Simulation summary

gas-phase abstraction Pt(CH3)2(cod) + Br → Pt(cyclo[CH2CH2CHCHCH2CHCHCH])(CH3)2 + HBr, cod: 1,5-cyclooctadiene
functional: PBE0-D3(BJ)//ωB97X-D3(BJ)
remark: the same calculation in ωB97M-V missed its lab check on transition metals' reaction enthalpies
reaction enthalpy ΔHr (298 K): 0.8 kJ mol⁻¹

In-Zn-O in the amorphous phase (In:Zn at. ratio 2:1), O atom (bonded to 3 In and 1 Zn; 3.99 Å from the defect) at interstitial H (charge -1; as H on metal; nearest metals In at 1.9 Å, In at 2.0 Å, In at 2.2 Å, In at 3.0 Å and Zn at 3.3 Å)
functional: HSE06 on r²SCAN geometries
remark: such values missed their lab check; a learned potential made the glass; usually not the lowest form at this charge; includes a lasting rearrangement of the glass
¹⁷O QCC (C_Q): -3.59 MHz

the reaction MoCl5* → MoCl4* + Cl* on Mo(321) precovered with 10.8 NH per nm², 1.11 nm² cell
functional: harmonic transition-state theory on RPBE//rev-vdW-DF2
remark: the saddle has no imaginary mode on a rigid slab; the layer rearranges into a higher form than its reference, and a lower one may exist; may be too fast, as any rise to the separated fragments isn't counted
decadic logarithm of the reactive sticking coefficient at 300 °C in the absence of blocking by the layer: -0.1

1T-HfS2, Si at the S position (SiS)
functional: G0W0@r²SCAN + r²SCAN+rVV10 relaxation energies
remark: a charge may not be stable; a doubtful quasiparticle; not converged with the cell's size; not checked against measurements
(−1/−2) double acceptor level above the valence band: 1.96 eV

fluorinated monoclinic HfO2(001), with 7.6 bridging F per nm², O atom (bonded to C; one of 4 alike) of intact adsorbed Mo(CO)6, coverage 0.95 per nm²
functional: HSE06 ΔSCF on r²SCAN+rVV10 geometries
remark: its lab check passed, but had no case like this; one of several forms of this termination; the surface is metastable, as it has a lower form
O 1s core ionization energy (relative to the vacuum level of the surface with no adsorbate, calibrated using one experimental peak): 539.93 eV
O 1s binding energy shift relative to the substrate peak: 3.45 eV

a-InGaZnO (In:Ga:Zn = 1:4:1), Ga atom (bonded to 4 O at 1.83 to 1.95 Å) (the highest in coupling of 3 such), defect-free, melt-quenched sample 7
functional: HSE06 on r²SCAN geometries
remark: such values missed their lab check; a learned potential made the glass
⁷¹Ga C_Q: 22.9 MHz

bixbyite In2O3 (space group Ia-3), C interstitial defect (C_{i}), net charge +4 per defect, number density 1 x 10^20/cm^3, scattering by free charge carriers excluded
functional: HSE06 (partly with r²SCAN force constants) + T-matrix and Boltzmann transport
remark: the same calculation in r2SCAN missed its lab check on dopants that give free carriers; the defect's scattering is probably a little low
kL (T = 200 K): 11.6 W m-1 K-1
kL (T = 400 K): 6.58 W m-1 K-1
kL (T = 600 K): 4.90 W m-1 K-1

TS3 (aqueous Si–Ge cleavage by NH2O⁻, Si(GeH3)3-GeH3 cluster model of SiGe), 3 further explicit waters, etchant at 1 mol/L, associative path; at this point: H transfer
functional: ωB97M-V/SMD//B3LYP-D4
charge of the central Si in Knizia's intrinsic atomic orbital scheme: 0.59 e
net atomic charge of the leaving Ge from IAO population analysis: -0.03 e

Si(CH3)2(N(C(CH3)(NCH3))(CH3))(ads) → Si(CH3)(N(C(CH3)(NCH3))(CH3))(ads) + CH3(ads) on Co(0001)
functional: rev-vdW-DF2
Si-C bond length in the transition state (breaking bond): 2.33 angstrom
absolute value of the transition-state imaginary frequency, frozen slab: 161 cm^-1
Bader charge on the adsorbate in the transition state (net): -0.06 e
ΔZPE‡ (forward): -0.06 eV

interstitial O near the SiO2/Si0.75Ge0.25(110) interface, with the Si0.75Ge0.25 strained to Si, 8.7 Å into the Si0.75Ge0.25 from interface 1, bonded to 2 Si at charge 0
functional: TASK
remark: one site in one model; shallow levels aren't counted
charge state stable throughout the band gap of Si0.75Ge0.25: 0.00 e

diffusion of the interstitial N along the coincidence interface of RuAl(110) with O-terminated α-quartz SiO2(0001), 10:6 supercell match, relative rotation 0°, with the strain (1.1% and -1%) applied to SiO2
functional: RPBE
remark: the same calculation in r2SCAN missed its lab check; an idealized interface; not relaxed in its magnetic state; the interface was relaxed in a higher electronic state
migration barrier along [001]: 1.93 eV
migration barrier along [1-10]: 1.93 eV
excess migration barrier over bulk for the easiest direction: 0.29 eV
migration barrier in the easiest direction minus the bulk's, plus the segregation energy: -1.20 eV

CH3NH2/Pt(111) adsorption system
functional: optB88-vdW//rev-vdW-DF2
remark: the same calculation in rev-vdW-DF2 missed its lab check
adsorption energy ΔE_ads (exothermic negative): -1.43 eV
formation energy E_f with respect to gaseous CH4, NH3 and H2: -0.40 eV

thulium-doped tetragonal ZrO2 (space group P42/nmc) with Tm on 6.25% of its cation sites and compensating vacancies on 1.56% of its O sites, stress-free, Zr30Tm2O63 SQS supercell, one configuration
functional: r²SCAN
remark: the same calculation in r2SCAN+rVV10 missed its lab check
relative energy with respect to the ferroelectric Pca2_1 phase: 5.1 meV per formula unit

R3m InGaZnO4 with Sn substituted for 4% of the Zn atoms (4.9×10²⁰ cm⁻³), crystalline, Ga and Zn in distinct layers, ordered neutral dopants, lattice constants fixed at pristine r2SCAN values, SOC neglected
functional: LAK on r²SCAN geometries
remark: the same calculation in HSE06 missed its lab check
Burstein–Moss shift ΔEBM (undoped host, rigid bands, same electron concentration): 1.119 eV
Drude effective mass of the dopant-free host with as many conduction electrons, modelled with rigid bands: 0.417 m0
unscreened plasma frequency ħω_p (rigid-band model of the undoped host, same electron density): 1.80 eV

In-Ga-O in the amorphous phase (In:Ga at. ratio 2:1), O atom (bonded to 3 In and 1 Ga; 3.65 Å from the defect) at interstitial H (charge -1; as H on metal; nearest metals In at 1.8 Å, In at 2.0 Å, Ga at 2.4 Å, Ga at 3.3 Å and Ga at 3.6 Å)
functional: r²SCAN
remark: such values missed their lab check; a learned potential made the glass; usually not the lowest form at this charge
¹⁷O QCC (C_Q): -0.90 MHz
EFG asymmetry parameter η: 0.56

third transition state in the aqueous cleavage of the Zr-O bond of Zr(OSiH3)2(OH)-OSiH3 (a cluster model of a silicate of Zr) by H3PO4, 3 further explicit waters, etchant at 1 mol/L, a path on which the metal first binds the new group; at this point: Zr-O breaks
functional: ωB97M-V/SMD//B3LYP-D4
Zr-O Wiberg bond order (bond to the leaving group): 0.14
charge of the central Zr in Knizia's intrinsic atomic orbital scheme: 1.76 e
net atomic charge of the leaving O from IAO population analysis: -0.89 e

H/Si(100)-(2×1) with H-Si-Si-H dimers, etch step (*Si)2(*SiH)SiF + HF(g) + H2O(g) → (*Si)2SiF2 + *SiH2 + H2O(g) (HF breaking the Si-Si dimer bond, with H2O as the proton's relay; doped with P; P in place of a subsurface Si, two bonds from the site), 1.18 nm² surface cell
functional: r²SCAN+rVV10
remark: this method missed its lab check on barriers; a higher saddle may lie on the way; a state is metallic, and so sensitive to the k-mesh; for very heavy doping, and the dopant's effect is uncertain by about 0.1 eV; the saddle covers only part of the step
forward barrier from the adsorbed state: 1.13 eV

4H-SiC, B-Sc pair (BC–ScSi), 4H structure, charge state 0, at the carbon site coordinated by 4 Si at 1.88 to 1.90 Å and the silicon site coordinated by 4 C at 1.88 to 1.89 Å
functional: r²SCAN
remark: such values missed their lab check; the frozen core may make Si's shifts 10 to 20% too large
Si 2p ΔBE (initial state, defective minus perfect crystal, 3-atom average at 2.3 Å from the defect center): -0.16 eV
Si 2p ΔBE (initial state, defective minus perfect crystal, 2-atom average at 3.4 Å from the defect center): -0.08 eV
initial-state Si 2p core-level shift ΔEB with respect to the perfect crystal for the atom at 4.1 Å from the defect centre: 0.15 eV
initial-state Si 2p core-level shift ΔEB with respect to the perfect crystal for the atom at 4.7 Å from the defect centre: 0.20 eV

a-Si3N4 with 4.3 NH2/nm² and 4.3 NH/nm², etch step (*N)2(*NH)Si(NH2) + HF(g) + H2O(g) → (*N)2(*NH)SiF + H2O(g) + NH3(g) (HF replacing NH2, with H2O as the proton's relay), Si center with Si-N distances of 1.71, 1.71, 1.81 and 1.85 Å before reaction, 1.71 Å bond cleaved, 1.16 nm² simulation cell
functional: r²SCAN+rVV10
remark: one patch of a glass that a learned potential made; one site of one small amorphous model; the surface is metastable, as it has a lower form
E_coads(with ZPE) − E_coads(without ZPE) for both molecules before reaction: 0.19 eV

freestanding ZrO2 membrane with (100) faces and 6 cation layers, derived from the polar oIII polymorph (Pca2_1), polar axis c, 1×2 cell, bare, 1 Nb for Zr and 1 N for O per 51 Å² cell, dopants in the second cation layer
functional: LDA on r²SCAN+rVV10 geometries
remark: the same calculation in r2SCAN+rVV10 missed its lab check; the doped film is only metastable with the dopants in the middle
E_seg relative to the middle of the film (negative means favorable): -0.156 eV per Nb

bare, unpassivated (10-10) GaN, C atom (bonded to H, N and C; one of 2 alike) of intact adsorbed pyridine, adsorbate coverage of 1.01 per nm²
functional: r²SCAN on r²SCAN+rVV10 geometries
remark: less sure, as electrons probably drifted into a level that the hole pulls down
Bader charge of C with the core hole (hole charge included): -0.70 e
screening electrons gained by the adsorbate with the core hole (Bader count, which overstates charge transfer): 0.20

anatase TiO2, Cu at the Ti position (CuTi), spin magnetic moments of 2 and 1 μB in charge states -1 and -2, respectively
functional: DD-r²SCAN + one-dimensional multiphonon theory with HSE06 coupling
remark: the carrier changes its orbital on the way; from an extrapolated curve; other routes probably dominate; such values missed their lab check badly, and real capture can be far faster
σn (direct multiphonon, 300 K, q = -1): 6.6e-20 cm²

Ni solute at the fcc Rh Σ3 (111)[1-10] STGB (coherent twin), solute in place of Rh, solute density per area 5.33 nm⁻²
functional: r²SCAN
minimum Ni-Rh distance: 2.64 angstrom
Bader partial charge on the Ni solute: 0.26 e
dilation normal to the GB plane relative to the clean GB: -0.07 angstrom

one adsorbed ruthenium atom at a step with a triangular microfacet (B type) on the (0001) surface of osmium
functional: RPBE
remark: the same calculation in r2SCAN+rVV10 missed its lab check on barriers; functionals disagree on its spin
diffusion barrier for hops on the terrace above the step: 0.614 eV
activation energy for adatom hopping along the foot of the step: 0.613 eV
downhill hopping barrier across the step, from the upper edge: 0.295 eV
EES (hopping), descent saddle relative to terrace saddle: -0.210 eV